AlTaO4, (001) film, about 10 Å thick, with Se for the outermost O
functional: GGA-PBEsol
ionization potential: 6.05 eV

ordered HgSe0.25Te0.75 (Cm)
functional: GGA-PBE
energy of formation: -0.16 eV per atom